Computed values

Task: estimate the r2SCAN meta-GGA result for the (001) surface of Ca3IrSn3 in C2/m (14.3 Å film).
Answer: work function φ 3.76 eV

Task: estimate the EV93 result for a (100)-oriented surface of lutetium palladium silicide LuPd2Si in Pnma, #62 (film 7.1 angstroms in thickness).
Answer: work function φ 4.02 eV

Task: estimate the GGA-PBEsol result for the (100) surface of CaMg2Cu2 in I4/mmm (4.2 Å film) (remark: doubtful).
Answer: work function φ 3.38 eV

Q: What does rVV10 give for a sheet of magnesium platinum oxide MgPt3O8 in R-3m, #166 (1 layer thick)?
A: The work function φ is 7.52 eV.

Q: What does rVV10 give for a sheet of Nb2CSSe in P3m1, #156 (1 layer thick) (remark: doubtful)?
A: The work function φ is 5.13 eV.

Task: estimate the GGA-PBEsol result for intermetallic LuCuAl(10-10) surface in P-62m, #189 (film 18.1 angstroms in thickness).
Answer: work function φ 3.50 eV

Q: What does GGA-PBEsol give for a (001) film of intermetallic TiCo (thickness t ≈ 8 Å)?
A: The work function φ is 4.40 eV.

Task: estimate the optB86b-vdW result for a (100) film of molybdenum monoboride (~8 Å thick, outermost Mo replaced by W).
Answer: work function φ 4.95 eV

Q: What does GGA-PBEsol give for intermetallic Li3SmBi2(11-20) surface in P-3m1, #164 (film 4.7 angstroms in thickness)?
A: The work function φ is 3.74 eV.

Task: estimate the optB88-vdW result for a (11-20) film of intermetallic SrCu (~8 Å thick, outermost Cu replaced by Li).
Answer: work function φ 3.02 eV

Task: estimate the HSE06 hybrid DFT result for a (110) film of LaCu2 (about 13 Å thick, with Ag for the outermost Cu).
Answer: work function φ 3.35 eV

Q: What does r2SCAN+rVV10 give for a sheet of MnAsSe4 in C2/m (1 layer) (remark: doubtful)?
A: The work function φ is 5.67 eV.

Task: estimate the DFT-LDA result for a (110) film of intermetallic MgSc3Ir2 (film thickness ~9 Å, plane indexed on the ordered lattice).
Answer: work function φ 3.26 eV

Task: estimate the EV93 result for lanthanum vanadite(100) surface in Pnma, #62 (film 8.2 angstroms in thickness) (remark: not the ground state).
Answer: work function φ 2.73 eV

Task: estimate the HSE06 hybrid DFT result for intermetallic Ru2Co(0001) surface in P-3m1, #164 (film 18.9 angstroms in thickness) (remark: doubtful).
Answer: work function φ 5.30 eV

Q: What does GGA-PBEsol give for intermetallic TaIr5(010) surface in Cmmm, #65 (film 17.4 angstroms in thickness)?
A: The work function φ is 5.10 eV.

Task: estimate the GGA-PBEsol result for intermetallic TaNbNi2Al4(010) surface in Cm, #8 (film 3.8 angstroms in thickness).
Answer: work function φ 4.25 eV

Task: estimate the HISS result for intermetallic Ti3Mo3Al2(10-10) surface in R32, #155 (film 6.1 angstroms in thickness).
Answer: work function φ 3.99 eV

Task: estimate the HISS result for a (010) film of silver cobalt nickel fluoride AgCo2NiF8 (around 10 Å in thickness, indices relative to the ordered structure's axes, outermost F exchanged for H) (remark: doubtful: this k-mesh is coarse for a metal).
Answer: work function φ 5.46 eV

Task: estimate the optB86b-vdW result for a (001) film of intermetallic TiNiCu2 (film thickness ca. 10 Å, Miller indices {001} in the underlying tetragonal lattice, Ag substitution at the outermost Cu positions).
Answer: work function φ 4.43 eV

Task: estimate the r2SCAN meta-GGA result for the (10-10) surface of MgScGa in P-62m (12.0 Å film).
Answer: work function φ 3.50 eV

Task: estimate the GGA-PBEsol result for intermetallic Sc3Zn2Ga(110) surface in P4/mmm, #123 (film 9.3 angstroms in thickness).
Answer: work function φ 3.93 eV

Task: estimate the r2SCAN+SOC result for a (100)-oriented surface of lanthanum tin telluride La5SnTe4 in I4/m, #87 (film 10.2 angstroms in thickness).
Answer: work function φ 2.79 eV

Q: What does N12 give for intermetallic CaYPt2(110) surface in Amm2, #38 (film 10.0 angstroms in thickness)?
A: The work function φ is 2.95 eV.